Crystal	Case	Method	Remark	Result
reaction Ru(EtCp)(dmpd)* + O* → Ru(CH3C(CH)CHC(CH2)CH3)(EtCp)* + OH* on Ru(10-15)	dmpd: 2,4-dimethylpentadienyl	optB88-vdW//rev-vdW-DF2	the same calculation in rev-vdW-DF2 missed its lab check; a lower minimum lies just before the saddle	E$_{TS}$ − E$_{IS}$, with the reactants adsorbed separately as the initial state 0.39 eV
2H-MoTe2 (P63/mmc) with As on 2.08% of the Te sites (5.4×10²⁰ cm⁻³)	bulk layered crystal, periodic array of neutral dopants, at the undoped r2SCAN+rVV10 lattice, no spin-orbit coupling	r2SCAN on r2SCAN+rVV10 geometries	the same calculation in HSE06 missed its lab check	hole optical mass from rigid-band filling of the pure host to the same carrier concentration 1.25 m0; unscreened plasma energy of the undoped host in the rigid-band approximation at the same hole concentration 0.774 eV
gaseous In(CF3)3	name: tris(trifluoromethyl)indium	ωB97M-V without VV10//ωB97X-D3(BJ)	not checked against measurements	isotropic static electronic polarizability 12.1 Å^3
isolated system of one neutral silicon atom and one neutral zinc atom	b = 0 trajectory on the lowest electronic state found, as a function of relative translational energy	scalar-relativistic LDA	not checked against measurements	minimum approach distance at an energy of 1 eV 1.743 Å; minimum approach distance at an energy of 3 eV 1.624 Å; minimum approach distance at an energy of 10 eV 1.409 Å; minimum approach distance at an energy of 30 eV 1.158 Å; minimum approach distance at an energy of 100 eV 0.891 Å; minimum approach distance at an energy of 300 eV 0.684 Å
gas-phase dissociative ionization e⁻ + Si(OH)(OEt) → Si(OH) + OEt⁺ (rearranged) + 2 e⁻	-	ωB97M-V//ωB97X-D3(BJ)	not checked against measurements	thermodynamic threshold energy at 0 K 11.09 eV
amorphous SiO$_2$ with 4.1 OH/nm²	tricarbonyl(trimethylenemethane)ruthenium adsorbed on a full inhibitor layer of butyl(dimethylamino)dimethylsilane (bound by SiMe2(nBu)(NMe2) + H* → SiC6H15* + C2H7N; 2.1 per nm²), simulation cell cross-section 1.45 nm²	HSE06-D3(BJ)//r2SCAN+rVV10	not checked against measurements; one patch of a glass that a learned potential made; the slab has a lower form	non-dissociative adsorption energy (negative if bound) -0.45 eV
the reaction Si(CH3)(OC(CH3)(CHC(CH3)(O)))* → SiOC(CH3)(CHC(CH3)(O))* + CH3* on Ni(111)	-	harmonic transition-state theory on optB88-vdW//rev-vdW-DF2	the same calculation in rev-vdW-DF2 missed its lab check on barriers	decadic logarithm of the forward rate coefficient in s⁻¹ at 200 °C -1.8; decadic logarithm of the forward rate coefficient in s⁻¹ at 300 °C 0.8; decadic logarithm of the forward rate coefficient in s⁻¹ at 400 °C 2.6; lg(k$_{rev}$/s⁻¹) at 300 °C, site-normalised, unit coverages 7.0
am-InGaZnO$_4$	Zn atom (bonded to 4 O; 1.94 Å from the defect) at an O vacancy (charge +2; the missing O was bonded to 2 Ga and 1 Zn; nearest metals Ga at 1.6 Å, Zn at 1.9 Å, Zn at 2.5 Å, Ga at 2.8 Å and Zn at 3.1 Å)	r2SCAN	such values missed their lab check; a learned potential made the glass; includes a lasting rearrangement of the glass	nuclear quadrupole coupling constant C_Q of ⁶⁷Zn -19.9 MHz; quadrupole asymmetry parameter η 0.44